First-principles data

With r2SCAN+rVV10, we obtain for tetragonal HfO<sub>2</sub>:Lu,Ta (P42/nmc, 6.25% Lu and 6.25% Ta relative to all cations) (fully relaxed, single Hf<sub>28</sub>Lu<sub>2</sub>Ta<sub>2</sub>O<sub>64</sub> SQS) (remark: the tetragonal cell is distorted, and is tetragonal only on average) a crystallographic density of 10.522 g/cm^3 and an ω<sub>eff</sub> of the polar phonons of 199 cm-1.
Calculations on F incorporated on the O sublattice in sapphire (Al<sub>2</sub>O<sub>3</sub>) (q = -1, F relaxed off-site to a vacancy–interstitial-like geometry, no electron–phonon scattering, defect density 1e20 cm⁻³, isotropic average) with r2SCAN + T-matrix and Boltzmann transport (remark: this method missed its lab check on dopants that give free carriers; the defect's scattering is probably a little low) yield a κ<sub>L</sub> reduction at 300 K of 33 % and an additional thermal resistivity at 300 K of 13 m K/kW.
Calculations on orthorhombic TiSi<sub>2</sub> [Fddd] (C54 phase, b < a < c, (011)[0-11] shear, all other stress components relaxed) with RPBE yield a shear stress (true) at 21% applied shear strain of 18.1 GPa, a shear stress (true) at 24.5% applied shear strain of 18.6 GPa, a shear stress (true) at 26.2% applied shear strain of 18.1 GPa and a shear stress (true) at 28% applied shear strain of 17.0 GPa.
Calculations on a surface Ti atom (bonded to 5 N, and to O of the adsorbate; 0.1 Å below the adsorbate-free surface's top heavy atom; one of 2 alike) beside intact adsorbed MeSO3H on clean TiN(100) surface (adsorbed at a surface density of 0.86 × 10¹⁴ per cm²) with r2SCAN on r2SCAN+rVV10 geometries (remark: at best metastable, as a reacted form is lower) yield an initial-state Bader charge of Ti (no core hole) of 1.83 e, a Bader charge on core-ionised Ti, counting the hole's positive charge of 1.45 e and a spread of the Ti 2p3/2 initial-state shifts across like atoms (highest minus lowest) of 0.12 eV.